With r2SCAN, we obtain for an O atom (bonded to 3 In and 1 Zn; 3.64 Å from the defect) at interstitial H (charge -1; as a hydroxyl; nearest metals Zn at 2.4 Å, In at 2.5 Å, In at 2.6 Å, In at 2.9 Å and In at 3.1 Å) in amorphous In-Ga-Zn oxide (In:Ga:Zn = 5:1:3) (remark: not checked against measurements; a learned potential made the glass; it may ionize in a larger cell; metals trap two of the electrons, and in HSE06 such forms are almost never as stable as charge +1; includes a lasting rearrangement of the glass; without the cell's charged background, about 0.2 eV higher per unit of positive charge; with the core hole its sign may differ) an initial-state O 1s binding-energy shift (relative to its element's mean in the defect-free film) of 0.45 eV and an initial-state O 1s binding-energy shift (relative to the same atom without the defect) of -0.60 eV.

Calculations on the reaction FC6H4NH2 → C6H5FN* + H* (by C-H scission) on Cu(111) (clean surface) (0.88 nm² cell) with rev-vdW-DF2//r2SCAN+rVV10 (remark: not checked against measurements) yield a reaction energy (from the separated reactants to the adsorbed products) of -0.07 eV.

With r2SCAN+rVV10, we obtain for H-covered Pt(111) at a coverage of 5.0 H atoms/nm², starting from the clean surface (0.80 nm² cell) (remark: r2SCAN+rVV10's magnetism here may be an artefact) a mean Bader charge before the modification (surface Pt bonded to 1 H of the added atoms) of -0.05 e, a mean Bader charge after the modification (surface Pt bonded to 1 H of the added atoms) of -0.02 e, a mean length of the intact back bonds to Pt before the modification (surface Pt bonded to 1 H of the added atoms) of 2.782 Å and a mean length of the intact back bonds to Pt after the modification (surface Pt bonded to 1 H of the added atoms) of 2.800 Å.

With RPBE//rev-vdW-DF2, we obtain for B2 adspecies on the Si termination of CoSi₂(111) (remark: the same calculation in rev-vdW-DF2 missed its lab check) a formation energy (against BH3(g) and H2(g)) of -0.87 eV.

With rev-vdW-DF2, we obtain for interstitial carbon in the subsurface region of stepped Ir(211) (1.4 C atoms/nm², most stable site 2.15 to 4.3 Å deep) a height of C above the clean surface's top atoms of -3.74 Å, a distance from C to the nearest Ir of 2.04 Å and a Bader charge of C of -0.57 e.

Calculations on the reaction [C2H3O2]* + Hf(NEtMe)4 → NEtMe* + [C2H3O2]Hf(NEtMe)3* (Hf(NEtMe)4 = tetrakis(ethylmethylamido)hafnium) at a full inhibitor layer of acetic acid (bound by AcOH + OH* → C2H3O2* + H2O; 6.7 per nm²), less one molecule per cell, on amorphous HfO₂ surface bearing 6.7 OH groups per nm² (1.19 nm² cell, gas at 10 Pa) with transition-state theory on r2SCAN+rVV10 (remark: not checked against measurements; an unconfirmed saddle; crowded by its periodic images; one patch of a glass that a learned potential made; the product can fall back, so it assumes a further step that takes 1 s; with estimated vibrations) yield a log10 of the net rate per site in s⁻¹, ignoring competing reactions (150 °C) of -26.7, a log10 of the net rate per site in s⁻¹, ignoring competing reactions (250 °C) of -25.4 and a log10 of the net rate per site in s⁻¹, ignoring competing reactions (350 °C) of -24.6.

With r2SCAN on r2SCAN+rVV10 geometries, we obtain for one Ar atom in organosilicate glass (SiCOH) with CH2 as a quarter of its bridges (modelled as Si32C16O48H32) (remark: not checked against measurements; the glass is a bond-switching model) a barrier to permeation (highest point of the easiest path through the glass, relative to the free gas, median over 5 cells) of 0.85 eV and a barrier to diffusion (highest point of the easiest path through the glass, relative to the lowest site, median over 5 cells) of 0.90 eV.

With PBEsol on rescaled r2SCAN geometries, we obtain for a freestanding 0.67 nm (010) film of nickel silicide (NiSi) (space group #62) (4 atomic layers, with 3.5 N atoms/nm² adsorbed in an ordered layer on the top face, 300 K, current along [100]) (remark: not checked against measurements) a ballistic conductance per width (Fermi level shifted by -0.2 eV) of 3.43 G₀/nm, a ballistic conductance per width (Fermi level shifted by -0.1 eV) of 3.48 G₀/nm, a ballistic conductance per width (Fermi level shifted by +0.1 eV) of 3.78 G₀/nm and a ballistic conductance per width (Fermi level shifted by +0.2 eV) of 3.45 G₀/nm.

Calculations on MgCp2 adsorbed on bare monoclinic ZrO2(-111) (coverage 0.75 per nm², intact) with r2SCAN+rVV10 (remark: partly dissociated, with a bond stretched by over 18%) yield a net Bader charge on the adsorbate of 0.25 e and a vacuum level shift on adsorption of -0.05 eV.

With r2SCAN on HSE06 geometries, we obtain for substitutional Se neighboring a lattice vacancy in diamond cubic Si (charge -1, spin 1/2, about Cs symmetry, nucleus: Si with 4 Si at 2.37 to 2.43 Å, 2.43 Å from the atom with the most spin, mean of 2 alike) (remark: sensitive to the k-mesh) a net spin on the atom (in its Voronoi cell) of 0.062 electrons.

Calculations on F on O's site in amorphous In-Zn oxide (In:Zn = 1:1) (mean over sites, Fermi level at the conduction band minimum, against ½F2 and ½O2) with r2SCAN (remark: a learned potential made the glass; not checked against measurements; some sites trap no further electrons) yield a formation energy (charge +1) of -1.52 eV.

With PBE0-D3(BJ)//ωB97X-D3(BJ), we obtain for the gas-phase dissociative electron attachment e⁻ + In(iPr)2 → In(iPr)⁻ + iPr (remark: not checked against measurements) a thermochemical threshold energy at 0 K of 0.40 eV.

With PBEsol on rescaled r2SCAN geometries, we obtain for a freestanding 1.16 nm (110) film of Ag (space group #225) (8 atomic layers) a density of states at the Fermi level of 0.302 states/(eV atom).

With PBEsol, we obtain for the band of the skeletal bend at N bonded to two C and two Ru (mixed with the rock of CH3 bonded to N; symmetric Ru-N stretch of N bonded to two C and two Ru; the highest in wavenumber of 3 such; one mode per cell) at the reacting site before the step NMe2* + H* → HNMe2 (earlier: HNMe2 dissociates at a bond to H) on bare Ru(0001) (1.0 nm² cell) (remark: not checked against measurements) an infrared intensity (per cell, field normal to the surface) of 0.4 km/mol.

Calculations on one impact of a neutral 15 eV Ar atom on rearranged form of amorphous SiO2 with F (incident along the normal, on a line that passes 0.56 Å from F 1.4 Å below the top and 0.92 Å from Si 2.3 Å below the top, slab at 0 K, depths below the host's highest atom, negative above it) with r2SCAN molecular dynamics (remark: the total energy wasn't well conserved; one trajectory, not a mean; a learned potential made the glass) yield a kinetic energy of the projectile (at 1.3 fs) of 15.02 eV, a kinetic energy of the projectile (at 8.9 fs) of 14.89 eV, a kinetic energy of the projectile (at 16.7 fs) of 13.15 eV, a kinetic energy of the projectile (at 23.8 fs) of 7.21 eV, a kinetic energy of the projectile (at 27.8 fs) of 4.19 eV and a kinetic energy of the projectile (at 47.5 fs) of 1.44 eV.

With LAK on r2SCAN geometries, we obtain for a Zn atom (neighbours O at 1.91, 2.00 and 2.14 Å; H at 1.81 Å; nearest metal Ga at 2.83 Å; 1.81 Å from the defect) at an O vacancy holding one H (charge +1; as H on metal; the missing O was bonded to 1 In, 1 Ga and 1 Zn; nearest metals Zn at 1.9 Å, In at 2.2 Å, Zn at 2.7 Å, Ga at 2.9 Å and In at 3.2 Å) in amorphous InGaZnO4 of low density (5.24 g/cm³) (remark: such values missed their lab check; a learned potential made the glass) a quadrupole coupling C_Q of ⁶⁷Zn of -22.1 MHz and a field-gradient asymmetry η of 0.76.

Calculations on an O atom (bonded to 2 In and 1 Zn at 1.94 to 2.11 Å) in In-Ga-Zn oxide (amorphous, 2:1:1 metal atomic ratio) (defect-free, quenched sample 4) with LAK on r2SCAN geometries (remark: such values missed their lab check; a learned potential made the glass) yield a quadrupole coupling C_Q of ¹⁷O of -5.01 MHz.

With r2SCAN, we obtain for polar orthorhombic HfO₂ (space group 29) with cation-site Cd at 3.12% and compensating O vacancies on 1.56% of the O sublattice (stress-free, one quasi-random Hf31CdO63 cell) (remark: not checked against measurements) a lattice constant a of 5.248 Å, a lattice constant b of 5.031 Å and a lattice constant c of 5.078 Å.

Calculations on the gas-phase reaction HfCpCl3 + SiH(OSiH3)3 → HfHCpCl2 + SiCl(OSiH3)3 (second reactant: a molecular model of a hydride; surface modeled: silica) with ωB97X-D3(BJ) yield a reaction entropy at 298 K and 1 bar of 15.9 J/(mol K) and a zero-point contribution to the reaction enthalpy of -5.7 kJ/mol.

Calculations on Mg impurity at the bcc-Mo Σ13(431)[-111] STGB (one solute atom per 1.01 nm²) with RPBE (remark: only its sign in r2SCAN was checked against measurements) yield a Rice-Wang change in the work of separation per solute atom (negative if embrittling) (solute left where the cleavage finds it) of -0.81 eV.

Calculations on a Mn-on-Si substitution in zinc blende GeSi with r2SCAN yield a Bader charge of the Mn atom (defect charge 0) of 0.62 e, a Bader charge of the Mn atom (defect charge -1) of 0.64 e and a Bader charge of the Mn atom (defect charge -2) of 0.66 e.

With ωB97M-V without VV10//ωB97X-D3(BJ), we obtain for gaseous InMe (name: methylindium) (remark: not checked against measurements) a mean static electronic polarizability of 9.90 Å³.

With ωB97X-D3(BJ), we obtain for gaseous SO2F⁺ (singlet, cation of: fluorodioxosulfur) a Hirshfeld charge on the S atom of 0.91 e, a Hirshfeld charge on each O atom of -0.01 e and a Hirshfeld charge on the F atom of 0.12 e.

Calculations on H⁻ formation from gaseous WH₂F₄ by electron-induced ion-pair dissociation, leaving WHF₄⁺ with r2SCAN-D4//ωB97X-D3(BJ) (remark: not checked against measurements) yield a thermochemical threshold energy at 0 K of 10.25 eV.